{"compound": "CsLa3SnTe3", "space_group": "#160", "method": "r2SCAN meta-GGA", "net moment [μB/atom]": 0.00}
{"compound": "CuZrTaS5", "space_group": "#36", "method": "r2SCAN meta-GGA", "net moment [μB/atom]": 0.00}
{"compound": "LiCa2Si3", "space_group": "#69", "method": "r2SCAN meta-GGA", "net moment [μB/atom]": 0.00}
{"compound": "Ac16Ga8AsN23", "space_group": "#3", "method": "r2SCAN+rVV10", "net moment [μB/atom]": 0.00}
{"compound": "Ni3In2Al2", "space_group": "I4/mmm", "method": "r2SCAN meta-GGA", "net moment [μB/atom]": 0.00}
{"compound": "Ag5MgBeAl5Te12", "space_group": "#1", "method": "HSEsol", "net moment [μB/atom]": 0.00}
{"compound": "Co3NiSi8", "space_group": "#139", "method": "r2SCAN meta-GGA", "net moment [μB/atom]": 0.00}
{"compound": "Bi4MgO8", "space_group": "#2", "method": "r2SCAN meta-GGA", "net moment [μB/atom]": 0.00}
{"compound": "Sn7Ge3O20", "space_group": "Cmmm", "method": "r2SCAN meta-GGA", "net moment [μB/atom]": 0.00}
{"compound": "Ba3Zr2O7", "space_group": "I4/mmm", "method": "r2SCAN meta-GGA", "net moment [μB/atom]": 0.00}
{"compound": "Ta3NbPbB4", "space_group": "#71", "method": "r2SCAN meta-GGA", "net moment [μB/atom]": 0.00}
{"compound": "SrAl2Si4S12", "space_group": "#124", "method": "r2SCAN+rVV10", "net moment [μB/atom]": 0.00}
{"compound": "HfSi5N8", "space_group": "C2/m", "method": "r2SCAN meta-GGA", "net moment [μB/atom]": 0.00}
{"compound": "MoFeGe", "space_group": "#216", "method": "r2SCAN meta-GGA", "net moment [μB/atom]": 0.00}
{"compound": "NiPt5", "space_group": "#65", "method": "r2SCAN meta-GGA", "net moment [μB/atom]": 0.36}
{"compound": "RbKLi2O2", "space_group": "#54", "method": "r2SCAN+rVV10", "net moment [μB/atom]": 0.00}
{"compound": "Y3Ir4Tl2", "space_group": "#139", "method": "r2SCAN meta-GGA", "net moment [μB/atom]": 0.00}
{"compound": "BaLu2S4", "space_group": "#63", "method": "r2SCAN meta-GGA", "net moment [μB/atom]": 0.00}
{"compound": "K10H(CH3)(CN2)4", "space_group": "#2", "method": "r2SCAN+rVV10", "net moment [μB/atom]": 0.00}
{"compound": "In2Mo5O10", "space_group": "P-1", "method": "r2SCAN meta-GGA", "net moment [μB/atom]": 0.00}
{"compound": "Ga4Sb3As", "space_group": "C2", "method": "r2SCAN+rVV10", "net moment [μB/atom]": 0.00}
{"compound": "Pd2Tl2In", "space_group": "#164", "method": "r2SCAN meta-GGA", "net moment [μB/atom]": 0.00}
{"compound": "Ga6Sb5Se6", "space_group": "#3", "method": "r2SCAN+D4", "net moment [μB/atom]": 0.00}
{"compound": "La2ZnO2Te2", "space_group": "P42/nmc", "method": "r2SCANh", "net moment [μB/atom]": 0.00}
{"compound": "SrPtZn", "space_group": "#62", "method": "r2SCAN meta-GGA", "net moment [μB/atom]": 0.00}
{"compound": "Ni4FeO5", "space_group": "#87", "method": "r2SCAN meta-GGA", "net moment [μB/atom]": 0.00}
{"compound": "Ir4CuB3", "space_group": "#140", "method": "DFT (PBEsol)", "net moment [μB/atom]": 0.00}
{"compound": "Ca4MgS5", "space_group": "#166", "method": "HSE06 hybrid DFT", "net moment [μB/atom]": 0.00}
{"compound": "TlAg16Al15Te8S24", "space_group": "#1", "method": "r2SCANh", "net moment [μB/atom]": 0.00}
{"compound": "Mg3Ni2", "space_group": "P-3m1", "method": "r2SCAN meta-GGA", "net moment [μB/atom]": 0.00}
{"compound": "Dy6Ni16Ge7", "space_group": "#225", "method": "r2SCAN meta-GGA", "remark": "4f moments left out", "net moment [μB/atom]": 0.00}
{"compound": "BaThCuZnSi2", "space_group": "#11", "method": "r2SCAN meta-GGA", "remark": "the magnetic order is undecided", "net moment [μB/atom]": 0.08}